Calculated properties

formula	space group	system	functional	remark	result
Li6TlPb8Cl24(100) slab	C2	-	DFT-r2SCAN	-	surface energy 0.08 J/m2
SrSiO3	P-1	-	DFT-HSE06	-	calculated least direct gap 6.48 eV; calculated band gap with spin-orbit coupling 6.39 eV
Mn12P23S	P1	-	DFT-r2SCAN	the magnetic order is undecided	largest atomic moment 2.74 μB; magnetisation 0.01 T; size of the spin polarisation at Fermi level 5 %; lead of parallel spins over the best other order -36.1 meV per magnetic atom
LiVMoO6(001) slab	P2_1/m	-	HSE06, as a correction to r2SCAN+rVV10	about 0.5 eV more on a face of like energy; the crystal distorts in a learned potential	ionisation energy by HSE06 8.09 eV; electron affinity by HSE06 at the most stable face 4.01 eV
HfMnAs2	P-3m1	-	DFT-r2SCAN	-	formation energy -0.84 eV/atom
ordered Li2Hg0.5Cd0.5SnS4	P1	-	r2SCAN+rVV10	-	density 3.75 g/cm³; energy above competing phases 40 meV/atom; cohesive energy 3.40 eV/atom
Sr3CuZn2Si3(011) slab	Cmcm	-	DFT-r2SCAN	-	work function 3.35 eV
orthorhombic yttrium orthoaluminate	-	-	an estimate of Ce³⁺'s light (r2SCAN+U ΔSCF and a learned potential's force constants, scaled to measurement)	-	estimated energy of Ce³⁺'s 5d-4f emission 3.96 eV
TiWFe4Al2(0001) slab	R3m	-	DFT-r2SCAN	-	surface energy 2.40 J/m2
Ge7Se12Cl4(001) slab	P-4	-	r2SCAN+rVV10	-	semilocal ionisation energy 6.68 eV; semilocal electron affinity 4.71 eV
Ta3Cr3N	Fd-3m	-	DFT-r2SCAN	-	density 12.76 g/cm³; energy above competing phases 40 meV/atom; cohesive energy 5.99 eV/atom; states at Fermi level 0.60 per eV per atom
HgSi6O12	Cmc2_1	-	DFT-HSE06	-	calculated band gap 3.89 eV
Mg4NiMn2FeO8	I4/mmm	-	r2SCAN+U	-	density 4.73 g/cm³; energy above competing phases 50 meV/atom
NiRhGe2	Pmn2_1	-	DFT-r2SCAN	-	volume 14.3 Å³/atom
BaCH4	Pnma	-	G0W0 from r2SCAN (with r2SCAN's spin-orbit coupling added)	-	calculated least direct gap by G0W0 with spin-orbit coupling 4.70 eV; calculated excess of the least direct gap over the band gap by G0W0 with spin-orbit coupling 0.00 eV
RbAl3Sb2Te2	I-4m2	-	DFT-HSE06	-	calculated least direct gap 1.84 eV; calculated band gap with spin-orbit coupling 1.64 eV
La7Pd3	P6_3mc	hydrogen in an interstitial position (H_i)	BEEF-vdW	-	binding energy of one added H atom 0.65 eV; volume that one added H atom takes up 6.3 Å³; change of the cell's net moment with one H atom added 0.00 μB
Mg3Ni2(210) slab	P4_132	non-spin-polarized	DFT-r2SCAN	-	surface energy 1.02 J/m2
Sc2TaC2(0001) slab	P-3m1	-	DFT-r2SCAN	-	surface energy 1.30 J/m2
AcRuO3	Pnma	-	DFT-r2SCAN	-	formation energy -2.38 eV/atom
RbAlTiO4	P-1	-	r2SCAN+rVV10	-	depth of the self-trapped electron's level 1.62 eV; electron self-trapping energy 0.64 eV; depth of the level of an electron self-trapped on Ti 1.62 eV
Ta4SiC3	P6_3/mmc	-	DFT-r2SCAN	-	bulk modulus 280 GPa
Tb2GaAlO6	P21/c	(010) surface, against: SiC	HSE06, as a correction to r2SCAN	about 0.5 eV less on a face of like energy; 4f levels left out	ionisation energy by HSE06 7.75 eV; electron affinity by HSE06 0.89 eV
PbGeS4(011) slab	P2_1/c	-	DFT-r2SCAN	perhaps lowered by a distortion	surface energy 0.07 J/m2
hexagonal yttrium oxysulfide	-	-	DFT-r2SCAN	-	formation energy -3.52 eV/atom
LaIn3	Pm-3m	-	DFT-r2SCAN	-	shear modulus 30 GPa; Young's modulus 76 GPa
NbTe2I2	P-1	-	r2SCAN+rVV10	-	density 5.97 g/cm³; energy above competing phases 23 meV/atom; cohesive energy 3.41 eV/atom
NiCo3Sn6Te6(21-31) slab	R-3	-	DFT-r2SCAN	-	work function 4.53 eV
Zr5C3N2(10-110) slab	R-3m	-	DFT-r2SCAN	on (1 0 −1 10), with the saddle 0.05 eV below the gas	barrier to splitting gaseous NH3 in r2SCAN 0.00 eV
La2O2Te	I4/mmm	-	DFT-HSE06	-	calculated least direct gap 3.08 eV; calculated band gap with spin-orbit coupling 2.61 eV
A-site-ordered perovskite CaCu3V4O12	-	-	DFT-r2SCAN	-	bulk modulus 237 GPa
Sc6TaTe7I7	R32	-	optB86b-vdW	-	volume 33.5 Å³/atom